Computed values

When the AuCu3-type Al3U(111) surface (d_slab = 12.2 Å) is calculated with DFT-PBEsol (remark: not the ground state; doubtful), the work function is 3.65 eV.
We ran HISS on the (010) surface of InGaP2 in Cm (6.0 Å film) and found that its ionization energy is 5.98 eV.
When the MoTa3(100) surface in P2_1/m, monoclinic (d_slab = 10.6 Å) is calculated with mBEEF, the density of states within about 0.2 eV of the Fermi level is 1.026 states/eV per atom.
We ran DFT-HSE06 on SnBa2O4 in Ama2, orthorhombic and found that its theoretical band gap is 3.91 eV.
We ran HISS on LaYAgCu in P4mm (remark: doubtful) and found that its mean Fermi velocity is 5.347 10⁵ m/s.
When ordered Ga0.625Al0.375Se0.625S0.375 in P3m1, trigonal is calculated with r²SCAN+D3(BJ), the lattice constant a is 3.681 Å and the lattice constant c is 31.93 Å.
We ran r²SCAN+D3(BJ)-ATM on the (010) surface of In2Ga3N3As2 in Cm (5.4 Å film) and found that its theoretical band gap is 1.00 eV.
We ran DFT-r2SCAN on a neutral Se monovacancy (site 3 of 8) in ordered Cd0.625Zn0.375Se in P3m1, trigonal (supercell size: 48 atoms, reference: pure elements) and found that its formation energy is 3.29 eV.